Simulation summary

According to r²SCAN, PbTiS3 (space group P4mm) has a computed bandgap energy of 0.5 eV.